Al4IrRh3 [P4/mmm, no. 123], external pressure of 5 GPa
functional: HSE12s
volume: 12.7 Å³/atom

Ag3Pd2 [R-3m, no. 166]
functional: SevenNet-l3i5 (machine-learned potential)
volume: 16.9 Å³/atom

Pd3In7 [Im-3m], +2.4% uniaxial strain along [001]
functional: r2SCAN
volume: 21.8 Å³/atom

Cs2Sb2TeSe3 [P1]
functional: HSE06
volume: 44.2 Å³/atom

InAl3S4F4 [P3m1, no. 156]
functional: LDA
volume: 18.6 Å³/atom

NbMoCo [I4mm]
functional: PBEsol
volume: 14.2 Å³/atom

InAu4 [Imma, no. 74]
functional: r2SCAN
volume: 18.6 Å³/atom

In5As3S3 [Pmm2, no. 25], under biaxial strain of +3.6% in the (010) plane
functional: PET-MAD-S 1.6 (machine-learned potential)
volume: 30.1 Å³/atom